DFT results

- amorphous SiO₂ with surface densities of 2.1 OSi(CH3)3 per nm² and 2.1 OH per nm², recoil ejection of H from the surface, primary knock-on atom H, 3.80 Å deeper than the outermost atom, 1 H–O bond to the slab, directed along the normal toward vacuum, 1.45 nm² cell, 0 K: RPBE on r²SCAN geometries (remark: not checked against measurements; a learned potential made the glass) frozen-atom removal energy (to take neutral H far away with every atom frozen) 5.24 eV
- HfO2/SiO2 on Si0.75Ge0.25(001) strained to Si, Si atom (bonded to 1 O at 1.66 Å and 3 Si at 2.38 to 2.47 Å; 2.0 Å from the defect's centre; 0.4 Å into the Si0.75Ge0.25 from the Si0.75Ge0.25/SiO2 interface at the channel's upper face) at an O vacancy with added F (charge -1; 0.6 Å into the amorphous SiO2 from the Si0.75Ge0.25/SiO2 interface at the channel's upper face) in a stack: r²SCAN ΔSCF on HSE06 geometries (remark: atoms' shifts narrowly missed their lab check; one small model of the interface; the alloy is an ordered stand-in; the frozen core made Si's shifts 12% too large in test molecules) core-level Si 2p binding-energy shift (relative to the same atom without the defect) -1.25 eV
- an NbOI2-type monolayer of NbOF2, relaxed from a polar start: HSE06 on r²SCAN+rVV10 geometries (remark: not checked against measurements; another form is lower than the polar one) computed band gap 1.5 eV
- amorphous InGaZnO₄ with a low mass density of 4.75 g cm⁻³, H atom (neighbours Ga at 1.56 Å (which has 3 O); nearest O at 2.77 and 2.97 Å) at an O vacancy holding one H (charge 0; as H on metal; the missing O was bonded to 1 Ga and 2 Zn; nearest metals Ga at 1.7 Å, Zn at 2.8 Å, Zn at 2.8 Å, In at 3.0 Å and In at 3.6 Å): LAK on r²SCAN geometries (remark: not checked against measurements; a learned potential made the glass; this form is never the stable one in HSE06) isotropic ¹H hyperfine coupling 21.4 MHz, principal ¹H hyperfine value (smallest in size) 18.9 MHz, principal ¹H hyperfine value (middle in size) 19.4 MHz, principal ¹H hyperfine value (largest in size) 25.7 MHz
- fourth transition state in the aqueous cleavage of the Si-Si bond of SiH3-SiH3 (a cluster model of silicon) by F⁻, 1 further explicit water, etchant at 1 mol/L, associative path; at this point: H transfer: B3LYP-D4/C-PCM Si-Si distance (bond to the leaving group) 4.298 Å, magnitude of the imaginary frequency 898 cm-1
- clean Si₀.₇₅Ge₀.₂₅(001) with the 2×1 reconstruction, gain peak (mostly the antisymmetric P-H stretch of PH2 bonded to Si) in the infrared difference spectrum (after less before, reacting groups only, field normal to the surface, 20 cm-1 line width) of the step PH3(g) → PH2* + H* (at the two atoms of one dimer (bare Si and bare Si)), 2.4 nm² surface cell: r²SCAN+rVV10 (remark: not checked against measurements; the product may have lower forms) infrared intensity gained (per cell, as that of one line of the same height) 3.3 km/mol
- bare Mo(110), surface Mo atom (bonded to 10 Mo, and to O and N of the adsorbate; 0.1 Å above the adsorbate-free surface's top heavy atom) beside intact adsorbed Co(CO)3(NO), coverage 0.89 per nm²: PBEsol ΔSCF on r²SCAN+rVV10 geometries (remark: its lab check passed, but had no case like this) core-level Mo 3d5/2 binding energy (from the Fermi level, calibrated to one measured line) 227.92 eV, core-level Mo 3d5/2 binding-energy shift (relative to the substrate's own line) 0.03 eV
- amorphous In-Ga oxide (In:Ga = 1:2), O atom (neighbours Ga at 1.84 Å (which has 4 O), Ga at 1.88 Å (4 O), Ga at 2.00 Å (6 O)), defect-free, quenched sample 8, 1 eV broadening, energy scale calibrated to ZnO's measured peak: r²SCAN with half a core hole (remark: not checked against measurements; a learned potential made the glass) peak cross-section of the O K-edge absorption (1st of 2 peaks) 1.37 Mb, peak cross-section of the O K-edge absorption (2nd of 2 peaks) 1.08 Mb
- Cp adsorbed on Si/Ti-terminated Ti5Si3(0001): optB88-vdW//rev-vdW-DF2 (remark: the same calculation in rev-vdW-DF2 missed its lab check; the program warned about an electronic state) formation energy (against CH4(g) and H2(g)) 3.77 eV
- inward diffusion of S at the Al-terminated Al3Ta(110) surface, 1.4 S atoms/nm², from its most stable site on the surface to that 2.15 to 5 Å deep: BEEF-vdW on rescaled rev-vdW-DF2 geometries (remark: not checked against measurements; the saddle leads to a state with a displaced host atom) overall barrier (without zero-point energy) 6.32 eV
- polar Pca2₁ phase of ZrO₂ with 6.25 cat.% Sc and 3.12 cat.% W, fully relaxed, single Zr₂₉Sc₂WO₆₄ SQS: DFT-r2SCAN (remark: not checked against measurements) lattice constant a 5.282 Å, lattice constant b 5.060 Å, lattice constant c 5.090 Å
- cubic Cu₃Pd (100) in Pm3̄m, No. 221, L12 structure, 18.4 Å slab, relaxed in the 1×1 cell, cut between atomic planes 1.84 Å apart, with Cu outermost on one side and Cu and Pd on the other: DFT-r2SCAN work function (on the side cut with Cu outermost) 4.6 eV, work function (on the side cut with Cu and Pd outermost) 4.9 eV
- bare Cu(100) slab, O atom (bonded to H and C, and to Cu of the surface; donating an H bond to O) of intact adsorbed hexafluoroacetylacetone (enol), areal coverage of 0.99 per square nanometer: r²SCAN on r²SCAN+rVV10 geometries Bader charge of O (ground state) -1.17 e, Bader charge of O (with the core hole, counting its charge) -0.79 e, adsorbate's gain of Bader electrons with the core hole (which overstates the charge transfer) 0.60
- HfSSe stacked AbC AcB on a HfS₂ layer, its S side down and Se side up (S-Hf-Se), stacking notation starts at the bottom, capitals mark anions, common in-plane lattice imposed on the layers: optB86b-vdW (remark: not checked against measurements) electrostatic potential step (vacuum above minus below) 43.4 mV, interlayer shear mode of rigid layers 12.7 cm-1, interlayer breathing mode of rigid layers 29.9 cm-1
- zinc blende gallium monophosphide in F4̄3m, No. 216, Zr atom occupying a Ga lattice site, total magnetic moment 0 μB for q = +1 and 1 μB for q = 0: DFT-HSE06 transition level above valence band (+1/0) 1.30 eV, transition level below conduction band (+1/0) 0.96 eV
- an adatom of In on free-standing monolayer PdSe2 (pentagonal): r²SCAN+rVV10 (remark: not checked against measurements) formation energy when neutral (from solid In) 0.62 eV
- bare Co(0001) slab, Cl atom (bonded to Ti, and to 2 Co of the surface; one of 2 alike) of intact adsorbed TiCl4, areal coverage of 1.19 per square nanometer: r²SCAN ΔSCF on r²SCAN+rVV10 geometries (remark: not checked against measurements) core-level Cl 2p3/2 binding-energy shift (relative to Cl bonded to Ti in gaseous TiCl4, after adding the adsorbate-free surface's work function) -2.07 eV, initial-state part of the Cl 2p3/2 shift (relative to Cl bonded to Ti in gaseous TiCl4, after adding the adsorbate-free surface's work function) 0.49 eV, final-state (screening) part of the Cl 2p3/2 shift (relative to Cl bonded to Ti in gaseous TiCl4, after adding the adsorbate-free surface's work function) -2.56 eV
- 4H-SiC in P63mc, Y on Si's site, on the quasi-cubic site of Si, net spin 0 μB at charge +1 and 1 μB at charge 0: HISS (remark: the spin is unsure; may be a broken-symmetry spin state; such values missed their lab check) vertical emission energy if radiative (electron capture at charge +1) 2.67 eV, vertical photoionization energy (hole release from charge +1) 1.01 eV
- HF-mediated Ti–O bond scission in the TiO₂ model cluster Ti(OH)₃-OTi(OH)₃ in water, explicit solvation by 6 further H2O, 1 mol dm⁻³ etchant, mechanism in which the metal first coordinates the new ligand: ωB97M-V/C-PCM//B3LYP-D4 (remark: this method missed its lab check; the change with temperature is unreliable; the metal has fewer neighbors than in many solids, so may react far more easily than its film; the metal may hold too few waters; ωB97M-V's barriers on metals are below measured ones; forms with a further bridge, which can be much lower, were left out) log10 of the Eyring rate per bond in s⁻¹ (80 °C, 1 mol/L of etchant) 4.2
- MgO (bulk) in Fm-3m, etch reaction MgO(s) + 2 HCl(g) + 2 CH3CN(g) → MgCl2(CH3CN)2(g) + H2O(g): RPBE//r²SCAN+rVV10 (remark: only r2SCAN+rVV10 has a lab check's verdict) overall reaction energy per atom removed -0.87 eV
- hexagonal AlN (aluminium nitride) in P6₃mc, No. 186, P_N at an (a+c)-type threading mixed dislocation, slip vector 1/3⟨11-23⟩, slip plane (11̄00), line sense [0001], minimum-energy core found, single defect in a cell 10.0 Å long along the line: DFT-r2SCAN distance from P to its nearest atom (at the core, charge 0) 2.29 Å, Löwdin charge of P (at the core, charge 0) -0.45 e, distance of its best site from the core's centre (charge 0) 3.7 Å, excess Voronoi volume of its best site in the clean core (charge 0) 17.2 %
- zinc blende gallium monoarsenide in F4̄3m, No. 216, native As interstitial, net magnetization 0 μB (q = +1), 1 μB (q = 0), metastable geometry for q = 0: DFT-r2SCAN (remark: one vibration describes it poorly; from an extrapolated curve; such values missed their lab check) Huang Rhys factor (charge 0, from the geometry of charge +1) 44
- free-standing Hf₀.₅Zr₀.₅O₂ slab (parent phase: polar orthorhombic Pca21, orientation: (010), cation layers: 6), polar c axis, alternating Hf and Zr planes, under -3% biaxial strain, clean surfaces: r²SCAN+rVV10 (remark: not checked against measurements; it may have no barrier to the lower form; only metastable) surface stress along the cell's 4.91 Å edge (positive if tensile) 4.46 N/m, surface stress perpendicular to the cell's 4.91 Å edge (positive if tensile) 6.55 N/m, magnitude of the shear surface stress along the cell's 4.91 Å edge 4.72 N/m
- V_O–2F complex near the o-HfO₂(100)/a-SiO₂ interface, depth into orthorhombic HfO₂ from interface 1: 0.7 Å: HISS (remark: one site in one model; a metastable level in HSE06; the same calculation in HSE06 missed its lab check) transition level above valence band of orthorhombic HfO2 (-1/-2) 6.16 eV